Q: What does RPBE on r2SCAN+rVV10 geometries give for a shorted capacitor of polar (Pca21) HfO2 (001) between Al(111) electrodes (8 cation planes thick, fcc Al strained to fit the film, abrupt single-domain model, polarization counted from cubic fluorite) (remark: not checked against measurements; the electrode is strained by up to 7.3%)?
A: The E$_{⊥}$ in the film (normal to the film plane, negative if opposing P) is 1.1 MV/cm.

Task: estimate the r2SCAN on r2SCAN+rVV10 geometries result for the reaction Si-N + HCl → Si-Cl + H-N of one molecule with one Si-N bond in a-SiCN:H with 21 at.% H (modeled as Si$_{46}$N$_{32}$C$_{26}$H$_{28}$) (one scissile bond (1.79 Å) chosen for a low-lying product state, attacked Si centre bound to 1 H and 3 N, leaving-group N bound to 3 Si at 89° and 120° to the scissile bond) (remark: the same calculation in r2SCAN+rVV10 missed its lab check on reaction energies; the glass is a bond-switching model; this glass's gap and easiest reactions may be those of defects).
Answer: energy of the product minus that of the free molecule plus the empty glass -1.18 eV

Task: estimate the rev-vdW-DF2 result for the band of the wag of SiH2 bonded to N and O (one mode per cell) at the reacting site before the step O-SiH2(NHtBu)* + H2O → O-SiH2(OH)* + tBuNH2 (earlier: SiH2(NHtBu)2 binds at O-H and loses NHtBu as tBuNH2) on InGaZnO$_{4}$ (amorphous, surface OH: 6.9 nm⁻²) (1.2 nm² supercell) (remark: not checked against measurements; one small patch, and a learned potential made the glass).
Answer: IR intensity per cell with the field normal to the surface 1.4 km/mol

Q: What does r²SCAN give for an O atom (bonded to 3 Ga; 3.74 Å from the defect) at an O vacancy (charge +2; the missing O was bonded to 4 Ga; nearest metals Ga at 2.1 Å, Ga at 2.1 Å, Ga at 2.3 Å, Ga at 2.4 Å and Ga at 3.1 Å) in amorphous Ga2O3 (remark: such values missed their lab check; a learned potential made the glass)?
A: The ¹⁷O quadrupolar coupling constant C_Q is 6.05 MHz and the EFG asymmetry parameter η is 0.14.

Task: estimate the r2SCAN+rVV10 result for the band of the Rh-H stretch of RhH bonded to 9 Rh and Si (one mode per cell) at the reacting site before the step SiH2Cl* → SiH2* + Cl* (earlier: SiH2Cl2 dissociates at its bond to Cl) on bare Rh(111) (1.0 nm² cell).
Answer: average length of the stretching bonds 1.602 Å and longitudinal Cartesian force constant between the bonded atoms 11.9 eV/Å²

Task: estimate the DD-PBE0 on HSE06 geometries result for sodium on the indium site (Na$_{In}$) in cubic indium phosphide (F$\bar{4}$3m) (charge -1, spin 1/2, about C3v symmetry, nucleus: Na with 4 P at 2.66 to 2.79 Å, part of the defect, 2.79 Å from the atom with the most spin) (remark: the isotropic part lacks core polarization).
Answer: a$_{iso}$(²³Na) -2.75 MHz and axial component (A∥ − A$_{iso}$)/2 of the sodium-23 hyperfine tensor 6.27 MHz

Task: estimate the PBEsol on r2SCAN+rVV10 geometries result for a shorted capacitor of wurtzite Al0.67Sc0.33N (0001) between Ru(0001) electrodes (8 cation planes thick, ordered alloy with zigzag chains of the rarer cation, hcp Ru strained to fit the film, abrupt single-domain model, with 1/3 N removed for each outermost cation at its top interface, polarized toward the top interface) (remark: not checked against measurements; includes any change in the interface's reconstruction).
Answer: energy change from the stoichiometric interface (relative to N2 at 0 K, uncorrected) 2.55 eV per N removed

Q: What does optB88-vdW on rev-vdW-DF2 geometries give for an ordered monolayer of the phosphonic acid C8H19O3P (R-PO(OH)2 → RPO3* + H2, R = octyl) on adsorbate-free RuAl(110) (areal density 3.99 nm⁻², 1-molecule supercell) (remark: not checked against measurements; r2SCAN+rVV10's magnetism here may be an artefact)?
A: The reaction energy per molecule relative to the uncoated surface and gas-phase molecules (negative = favorable) is -2.83 eV.

Q: What does r²SCAN give for an In atom (bonded to 5 O; 3.09 Å from the defect) at interstitial H (charge -1; as H on metal; nearest metals Ga at 1.6 Å, Zn at 1.8 Å, Ga at 2.8 Å, Ga at 2.9 Å and In at 3.1 Å) in amorphous InGaZnO_x (In/Ga/Zn molar ratio 1/4/1) (remark: not checked against measurements; a learned potential made the glass; usually not the lowest form at this charge; includes a lasting rearrangement of the glass; without the cell's charged background, about 0.2 eV higher per unit of positive charge; with the core hole its sign may differ)?
A: The In 1s XPS binding energy shift (initial-state approximation) referenced to the mean of all In sites in the defect-free film is -0.15 eV and the In 1s binding energy shift in the initial-state approximation, relative to the same atom without the defect is -0.15 eV.

Task: estimate the ωB97M-V/SMD//B3LYP-D4 result for hydrolytic cleavage of the silicon–oxygen bond of the SiGe model compound Si(GeH$_{3}$)$_{3}$-OH by H2O in an aqueous medium (3 additional explicit water molecules, pure water, associative mechanism) (remark: this method missed its lab check).
Answer: reactant-complex free energy at 25 °C, referenced to the free reactants 13.2 kJ mol⁻¹, ΔG of the adduct intermediate with respect to the separate reactants at 25 °C 84.1 kJ mol⁻¹ and relative Gibbs energy of the post-reaction complex (25 °C, separated reactants as zero) 11.2 kJ mol⁻¹

Task: estimate the transition-state theory with Eckart tunneling on ωB97M-V//ωB97X-D3(BJ) result for the gas-phase protolysis NiCp2 + CH3SH → Ni(CH3S)Cp + CpH (remark: this method missed its lab check on rates).
Answer: log10 of the high-pressure-limit rate constant (cm³ molecule⁻¹ s⁻¹) at 100 °C -24.5, log10 of the high-pressure-limit rate constant (cm³ molecule⁻¹ s⁻¹) at 200 °C -22.2, log10 of the high-pressure-limit rate constant (cm³ molecule⁻¹ s⁻¹) at 300 °C -20.7 and log10 of the high-pressure-limit rate constant (cm³ molecule⁻¹ s⁻¹) at 400 °C -19.6

Task: estimate the r2SCAN+rVV10//rev-vdW-DF2 result for the reaction Ni(iPr-dad)2* → Ni(CH3CH(CH3)NCHCHNC(CH3)CH3)(iPr-dad)* + H* on Al/Ni-terminated NiAl(110) precovered with 8.5 H per nm² (1.64 nm² cell, iPr-dad: 1,4-diisopropyl-1,4-diazabutadiene) (remark: the same calculation in rev-vdW-DF2 missed its lab check on clean surfaces' barriers; any barrier to entering the layer is left out).
Answer: E$_{TS}$ relative to the gas-phase reactant -0.48 eV